Computed values

compound	space group	case	functional	remark	result	measured
YTh2GeSi4	Amm2, No. 38	-	r2SCAN meta-GGA	-	ΔH_f -0.66 eV atom⁻¹	-
GaV2O4	I4_1/amd, No. 141	-	r2SCAN meta-GGA	-	bulk modulus 209 GPa	-
BaSrYAlO5	Ima2, No. 46	-	PBE0	-	calculated minimum vertical gap between the valence and conduction bands 6.54 eV; calculated band gap with SOC 6.39 eV; mass density 5.50 g cm⁻³; energy relative to the most stable decomposition products 42 meV/atom	-
Fe3RuOs4	Amm2	-	r2SCAN meta-GGA	-	G-modulus 166 GPa; Young's modulus E 417 GPa	-
Cs2Sc12Ge3S12	C2/m	-	r2SCAN meta-GGA	-	G-modulus 36 GPa; Young's modulus E 90 GPa	-
ZnSn2Se5	P-1, No. 2	-	r2SCAN+rVV10	-	mass density 5.77 g cm⁻³; energy relative to the most stable decomposition products 57 meV/atom; E_coh 3.25 eV atom⁻¹	-
Ni8Zn3Ga3Sn10	R3m, No. 160	-	r2SCAN meta-GGA	-	mass density 8.00 g cm⁻³; energy relative to the most stable decomposition products 41 meV/atom; E_coh 3.62 eV atom⁻¹; electronic DOS g(E_F) 0.32 per eV per atom	-
BaBi2S4(011)	Pnma, No. 62	-	r2SCAN meta-GGA	-	specific surface energy 0.44 J m-2	-
SrNi7Al8	P6_3/mmc, No. 194	-	r2SCAN meta-GGA	-	ΔH_f -0.59 eV atom⁻¹	-
Ru3Rh	P-3m1, No. 164	-	r2SCAN meta-GGA	-	magnetic moment per atom 0.00 Bohr magnetons per atom	-
Ni6Mo2Sb2O17	R32, No. 155	-	r2SCANh	-	calculated minimum vertical gap between the valence and conduction bands 3.71 eV; calculated band gap with SOC 3.69 eV; mass density 5.53 g cm⁻³; energy relative to the most stable decomposition products 44 meV/atom	-
YAlI6	P-1	-	r2SCAN+rVV10	-	atomic volume 41.4 Å^3/atom	-
K3HgInTeS3	P21/c	-	HSE06 hybrid DFT	-	calculated band-gap energy 2.38 eV	-
TaN(10-11)	P-62m, No. 189	slab: large	learned potential, on a structure that it relaxed and DFT didn't	-	E_ads(H) from an ML potential on its own relaxed geometry without DFT relaxation -1.01 eV; E_ads(N) from an ML potential on its own relaxed geometry without DFT relaxation -1.40 eV; E_ads(H) − E_ads(N) from an MLIP (MLIP-relaxed structure, no DFT relaxation) 0.39 eV	-
CuAl5S8	P-4	no spin	r2SCAN+rVV10	-	mass density 2.69 g cm⁻³; E_coh 4.54 eV atom⁻¹	Cu0.5Al2.5S4 (alloy, spinel, Fd-3m): density = 3.06 g/cm³ (X-ray density)
Zn15Sn8RuO32	C2/m, No. 12	-	r2SCANh	-	atomic volume 11.5 Å^3/atom	-
Ba3SrRu2O9	P6_3/mmc, No. 194	-	r2SCAN meta-GGA	-	ΔH_f -2.33 eV atom⁻¹	-
BaCuSi(10-13)	P6_3/mmc, No. 194	-	r2SCAN meta-GGA	-	specific surface energy 0.64 J m-2	-
Mg4Fe7In(SO4)8F8	P-1, No. 2	-	r2SCAN+U	the magnetic order is undecided	maximum local magnetic moment 3.51 μ_B; magnetization 0.08 T; magnetic energy difference ΔE = E_other − E_FM (lowest-energy other order) -5 meV per magnetic atom	-
TiAl2Si(112)	I-4m2, No. 119	-	r2SCAN meta-GGA	-	specific surface energy 1.37 J m-2	-
LiIn2S3Cl	P4_332, No. 212	-	r2SCAN+rVV10	-	magnetic moment per atom 0.00 Bohr magnetons per atom	-
Ba2AlNbO6	P63mc	-	r2SCAN meta-GGA	-	magnetic moment per atom 0.00 Bohr magnetons per atom	-
NbPtAl	P6_3/mmc, No. 194	-	r2SCAN meta-GGA	-	G-modulus 58 GPa; Young's modulus E 158 GPa	-
RuAsP(010)	P2_1/c, No. 14	-	r2SCAN meta-GGA	-	specific surface energy 1.55 J m-2	-